Calculated properties

Crystal, System, Method, Remark, Result
"freestanding (101)-oriented Hf₀.₅Zr₀.₅O₂ thin film 4 cation layers thick, cut from the ferroelectric orthorhombic Pca2_1 phase", "polar axis c, Hf and Zr in alternate planes, 1×2 cell, with 1 × (O²⁻ added on the positive face and O²⁻ taken off on the negative face) per 74 Å² cell", r2SCAN+rVV10, not checked against measurements; it may have no barrier to the lower form; only metastable, mean bond length of O bound to 2 cations (at the polarization's positive face) 1.99 Å; mean Bader charge of O bound to 2 cations (at the polarization's positive face) -1.22 e; mean bond length of O bound to 3 cations (at the polarization's positive face) 2.16 Å; mean Bader charge of O bound to 3 cations (at the polarization's positive face) -1.31 e; mean bond length of O bound to 4 cations (at the polarization's positive face) 2.21 Å; mean Bader charge of O bound to 4 cations (at the polarization's positive face) -1.29 e
"substrate-free HfO₂ film 5 cation layers thick, cut parallel to the (011) plane of the monoclinic P21/c crystal", bare, r2SCAN+rVV10, not checked against measurements, mean bond length of O bound to 2 cations (at the face with the lower vacuum level) 1.97 Å; mean Bader charge of O bound to 2 cations (at the face with the lower vacuum level) -1.22 e; mean bond length of O bound to 3 cations (at the face with the lower vacuum level) 2.12 Å; mean Bader charge of O bound to 3 cations (at the face with the lower vacuum level) -1.32 e
a free-standing (001) film of 6 cation layers cut from polar orthorhombic (Pca21) ZrO2, "polar axis c, at +3% biaxial strain, with 1 × (OH⁻ added on the positive face and H⁺ added on the negative face) per 28 Å² cell", r2SCAN+rVV10, not checked against measurements, mean bond length of O bound to 2 cations (at the polarization's positive face) 2.06 Å; mean Bader charge of O bound to 2 cations (at the polarization's positive face) -1.31 e; mean bond length of O bound to 3 cations (at the polarization's positive face) 2.18 Å; mean Bader charge of O bound to 3 cations (at the polarization's positive face) -1.27 e; mean bond length of O bound to 4 cations (at the polarization's positive face) 2.27 Å; mean Bader charge of O bound to 4 cations (at the polarization's positive face) -1.37 e